[DD-r²SCAN] alpha-quartz SiO2, substitutional Al impurity at the Si site next to a substitutional Ge impurity at the Si site, net spin 1 μB at charge 0 and 0 μB at charge -1 (remark: such values missed their lab check): emission FWHM at 0 K for electron capture in charge state 0 = 0.74 eV, emission bandwidth at 0 K for hole capture by a center of charge -1 = 0.64 eV
[r²SCAN+rVV10//rev-vdW-DF2] reaction Ir(C2H4)2(Cp)* + O* → Ir(cyclo[CCHCHCHCH])(C2H4)2* + OH* on Ir(111) precovered with 7.4 O per nm², 1.61 nm² cell (remark: the same calculation in rev-vdW-DF2 missed its lab check on clean surfaces' barriers): activation barrier from reactants adsorbed at infinite separation = 0.95 eV
[r²SCAN ΔSCF on r²SCAN+rVV10 geometries] Ta(110) (clean surface), C atom (in CH3In; bonded to 3 H and In) of reacted InMe3 (split into CH3In (on Ta) and 2 × CH3 (on Ta)), coverage 0.81 per nm² (remark: its lab check passed, but had no case like this; other products may be lower; a charge-transfer final state, so the main line may lie higher): EB(C 1s) (EF = 0, calibrated to one experimental line) = 283.60 eV
[r2SCAN meta-GGA] SiC (F-43m), Cu_Si at the Si core of the Lomer edge dislocation, Burgers vector 1/2⟨110⟩, line along ⟨110⟩, glide plane (001), core structure: 5/7 ring, one defect per 12.3 Å of line (remark: the crystal between the cell's cores is strongly sheared): nearest-neighbor distance of Cu in bulk, q = 0 = 2.00 angstrom, Löwdin charge of Cu in the bulk, charge state 0 = 1.11 e, m_Hirshfeld(Cu) in the bulk, q = 0 = 0.74 Bohr magnetons, defect-induced volume change upon relaxation in the bulk, charge 0 = 3.1 Å3
[PBE0-D3(BJ)/SMD//B3LYP-D4 with no outer waters] aqueous conversion of [RuO(C3H2O4)(H2O)3] (octahedral, triplet, ligand bound by 2 carboxyl O) to [Ru(C3H2O4)(OH)2(H2O)2] (octahedral, singlet, ligand bound by 2 carboxyl O), balanced by liquid water; ligand, in any protonation state: malonate (remark: not checked against measurements): standard Gibbs free energy change at 25 °C = 27.9 kJ mol⁻¹
[RPBE on rescaled r²SCAN geometries] ZrSi2 (Cmcm), V_Si–Ar complex, the lowest of the inequivalent Si sites, Ar next to 12 Si and 4 Zr, including the vacancy's formation, Ar taken from Ar gas, removed Si referred to the pure element (remark: not checked against measurements): solution energy without ZPE correction = 5.73 eV, energy of dissolution (r2SCAN ZPVE included) = 5.76 eV
[rev-vdW-DF2] uncoated RuAl(110) substrate, ordered monolayer of the phosphonic acid C6H7O3P (R-PO(OH)2 → RPO3H* + ½ H2, R = phenyl), 3.19 molecules per nm², 2 per cell (remark: not checked against measurements; r2SCAN+rVV10's magnetism here may be an artefact): work function of the bare surface = 4.95 eV
[PBEsol ΔSCF on HSE06 geometries] SiO2/4H-SiC (polar faces), Si atom (bonded to 3 C at 1.86 to 1.97 Å; 1.9 Å from the defect's centre; 6.4 Å into the 4H-SiC from the interface at the C face (000-1) of 4H-SiC) at a C vacancy (charge 0; 6.4 Å into the 4H-SiC from the interface at the Si face (0001) of 4H-SiC) in a stack (remark: atoms' shifts narrowly missed their lab check; one small model of the interface; the frozen core made Si's shifts 12% too large in test molecules): ΔEB(Si 2p) relative to the same atom in the defect-free system = -0.42 eV, Si 2p initial-state shift referenced to the same atom without the defect = 0.08 eV, ΔEB^final(Si 2p), screening term only, vs. the same atom without the defect = -0.50 eV
[PBEsol ΔSCF on HSE06 geometries] pseudomorphic Al0.25Ga0.75N on GaN(0001), N atom (bonded to 4 Ga at 1.92 to 1.97 Å; 3.2 Å from the defect's centre; 3.5 Å into the GaN from the interface at the N face (000-1) of GaN) at an N vacancy (charge -1; 3.6 Å into the GaN from the interface at the N face (000-1) of GaN) in a stack (remark: atoms' shifts narrowly missed their lab check; one small model of the interface; the alloy is an ordered stand-in): ΔEB(N 1s) relative to the same atom in the defect-free system = -0.57 eV, N 1s initial-state shift referenced to the same atom without the defect = -0.44 eV, ΔEB^final(N 1s), screening term only, vs. the same atom without the defect = -0.13 eV
[RPBE on rescaled r²SCAN geometries] Ta2N (P-3m1), free-standing 0.58 nm diameter [2-1-10] nanowire, 6 atoms per repeat, as Ta4N2: N(EF) = 0.566 states/(eV atom)
[RPBE//r²SCAN+rVV10] AlN(10-10), with one NH2 on each top Al and one H on each top N, reaction N-H* + Si2Cl6 → N-Si(SiCl3)Cl2* + HCl (first ligand exchange; SiCl3 = trichlorosilyl), 0.93 nm² cell (remark: not checked against measurements): initial-state adsorption energy ΔE_ads (negative if energetically favourable) = 0.61 eV, reaction energy after byproduct desorption, relative to the separated reactants = 0.68 eV, energy of the separated products relative to the separated reactants for the best site identified = 0.63 eV, reaction energy ΔEr before product desorption, referenced to the separated reactants = -0.07 eV, desorption energy E_des of the gaseous product = 0.75 eV
[PBEsol ΔSCF on r²SCAN+rVV10 geometries] bare Si(100), with buckled dimers (p(2×2)), surface Si atom (bonded to 3 Si, and to N of the adsorbate; 0.3 Å below the adsorbate-free surface's top heavy atom; one of 2 alike) beside intact adsorbed SiH2(NEt2)2, coverage 0.42 per nm² (remark: its lab check passed, but had no case like this; partly dissociated, with a bond stretched by over 18%; at best metastable, as a reacted form is lower): EB(Si 2p3/2) (adsorbate-free surface E_vac = 0, calibrated to one experimental line) = 104.77 eV, Si 2p3/2 binding energy shift relative to the substrate peak = 0.43 eV
[r2SCAN meta-GGA] 2 H added to a regular As-As bond near the interface of Al2O3 on the As-terminated (001) face of In0.5Ga0.5As, 1.2 Å into the In0.5Ga0.5As from interface 2, the lower As-terminated (001) face of In0.5Ga0.5As against Al2O3 (remark: one site in one model; shallow levels aren't counted): sole stable charge state within the In0.5Ga0.5As band gap = 0.00 e
[ωB97M-V//r²SCAN+rVV10] anatase TiO2(001) with a terminal hydroxyl coverage of 4.7 OH/nm², reaction O-H* + ZrCl4 → O-ZrCl3* + HCl (first ligand exchange), 1.28 nm² cell (remark: not checked against measurements): binding energy before reaction (negative if bound) = -1.59 eV, net reaction energy including product desorption, from separated reactants to separated products = -0.77 eV, ΔE_rxn from the separated reactants to the separated products, at the most favourable site found = -0.91 eV
[HISS] vacant O site with SH introduced, near the interface of amorphous SiO2 on amorphous InGaZnO4, 0.8 Å into the amorphous InGaZnO4 from interface 1 (remark: one site in one model; a metastable level in HSE06; the passivant doesn't stay bonded at the defect; includes a wider rearrangement of the stack; the same calculation in HSE06 missed its lab check): +2/+1 trap level above the valence band edge of amorphous InGaZnO4 = 1.53 eV
[r²SCAN ΔSCF] amorphous oxide with a metal composition of In:Ga:Zn = 2:3:1, In atom (with a share of the trapped electrons; neighbours O at 2.12, 2.19, 2.23 and 2.45 Å; nearest metal In at 2.75 Å; 2.91 Å from the defect) at interstitial H (charge -1; as a hydroxyl; nearest metals Ga at 2.5 Å, In at 2.7 Å, Ga at 2.9 Å, In at 2.9 Å and Ga at 3.1 Å) (remark: not checked against measurements; a learned potential made the glass; metals trap two of the electrons, and in HSE06 such forms are almost never as stable as charge +1; without the cell's charged background, about 0.2 eV higher per unit of positive charge): In 3d core-level binding energy shift relative to the In average in the defect-free film = -0.66 eV
[DD-r²SCAN] m-ZrO2, substitutional Ca impurity at the Zr site next to a substitutional Si impurity at the Zr site, in its lowest form at each charge (remark: not checked against measurements): relaxation volume for q = -2, EF at the VBM = 11.4 Å3, relaxation volume of the defect with charge -2, electron chemical potential at the CBM = 10.7 Å3, biaxial strain coefficient of the formation energy ((001) plane, tensile strain positive) in charge state -2, Fermi energy at the valence-band maximum = -113 meV/%, strain sensitivity of the charged-state formation energy at the VBM, q = -2, uniaxial tensile stress along [100], signed per unit tensile strain = -198 meV/%
[ωB97M-V//r²SCAN+rVV10] GaN(0001) with 3 Cl per 4 outermost Ga atoms, reaction Ga* + Cl* + Hacnac(g) → Ga(acnac)* + HCl(g) (acnac = 4-iminopent-2-en-2-olate) at a top Ga atom (originally bonded to 3 N and 2 Cl), 1.05 nm² cell (remark: not checked against measurements; the polar slab has an unscreened field): ΔE_uptake of the ligand = -0.28 eV
[rev-vdW-DF2] unmodified silver (111), ordered monolayer of the phosphonic acid C18H39O3P (R-PO(OH)2 → RPO3* + H2, R = octadecyl), 3.47 molecules per nm², 1 per cell (remark: this kind of calculation missed its lab check; such tilts were far too large): tail-group tilt (from surface normal) = 50 °
[r²SCAN+rVV10] adsorbate-free InAs(110), band of the rock of CH3 bonded to Si (the highest in wavenumber of 3 such; 3 modes per cell) at the reacting site after the step SiMe3(NMe2) → SiMe3* + NMe2*, 1.6 nm² cell (remark: the product may have lower forms): intensity-weighted average harmonic wavenumber = 848 1/cm, harmonic freq. (deuterated, H → D) = 702 1/cm
[LAK on r²SCAN geometries] amorphous oxide of In and Zn in the atomic ratio 1:1, In atom (bonded to 5 O; 2.60 Å from the defect) at an O vacancy holding one H (charge +1; as H on metal; the missing O was bonded to 3 In; nearest metals In at 1.9 Å, In at 2.3 Å, In at 2.6 Å, Zn at 3.3 Å and Zn at 3.3 Å) (remark: such values missed their lab check, which had only other elements; a learned potential made the glass; includes a lasting rearrangement of the glass): ¹¹⁵In NQCC (C_Q) = 346 MHz
[LAK ΔSCF on r²SCAN geometries] amorphous oxide of Ga and Zn in the atomic ratio 1:1, O atom (neighbours Ga at 1.83 Å (which has 4 O), Zn at 1.95 Å (4 O), Zn at 1.96 Å (4 O); 3.17 Å from the defect) at an O vacancy holding one H (charge -1; as H on metal; the missing O was bonded to 2 Ga and 1 Zn; nearest metals Ga at 1.8 Å, Ga at 1.8 Å, Zn at 2.4 Å, Zn at 3.0 Å and Zn at 3.3 Å) (remark: not checked against measurements; a learned potential made the glass; metals trap two of the electrons; without the cell's charged background, about 0.2 eV higher per unit of positive charge): O 1s core-level binding energy shift relative to the O average in the defect-free film = -0.56 eV
[ωB97M-V/C-PCM//B3LYP-D4] Ge-O bond breaking by OH⁻(aq) in GeO2 modeled as a Ge(OH)3-OGe(OH)3 cluster, no further explicit waters, etchant at 1 mol/L, associative path (remark: this method missed its lab check; with so few waters the separated reactants lie too high, so the etchant seems too reactive): Gibbs free energy of the reactant complex relative to the separated reactants at 25 °C = -92.6 kJ mol⁻¹, Gibbs energy of activation for TS1 measured from the separated reactants (Ge-O formation and H transfer, 25 °C) = -74.0 kJ mol⁻¹, Gibbs free energy change for forming the intermediate adduct from the separated reactants at 25 °C = -115.2 kJ mol⁻¹, ΔG‡(TS2) with respect to the separated reactants for Ge–O bond scission at 25 °C = -84.8 kJ mol⁻¹, ΔGPC relative to isolated reactants (T = 25 °C) = -83.4 kJ mol⁻¹
[HSE06 hybrid DFT] C_O-H complex near the a-Al2O3/a-In3GaZn2O8 interface, 2.3 Å into the amorphous In3GaZn2O8 from interface 1 (remark: one site in one model; includes a wider rearrangement of the stack; an unsure charge correction; the passivant doesn't stay bonded at the defect; its depth differs with its charge; not checked against measurements): binding energy of H relative to a free H atom (positive if bound), Fermi level at the VBM of amorphous In3GaZn2O8 = 5.12 eV, detachment energy of hydrogen as a free atom when the Fermi level lies at midgap of amorphous In3GaZn2O8 = 3.99 eV, binding energy Eb referenced to an isolated H atom, positive for a bound state, for the Fermi level at the conduction band minimum of amorphous In3GaZn2O8 = 2.86 eV